InGaZnO4 (R3m) with Lu on 11.1% of the Ga sites (1.4×10²¹ cm⁻³), crystal with Ga and Zn in separate layers, periodic array of neutral dopants, at the undoped r2SCAN lattice, no spin-orbit coupling / r²SCAN (remark: not checked against measurements) / calculated intrinsic band gap of the host material 1.749 eV / calculated HOMO–LUMO gap of the doped supercell over the sampled k-points 1.851 eV
O-deficient, Li-doped monoclinic HfO2 (P21/c), 6.25% of cation sites holding Li and 4.69% of O sites empty for charge neutrality, stress-free, one quasi-random Hf30Li2O61 cell / r²SCAN (remark: not checked against measurements) / mean electronic dielectric constant 4.37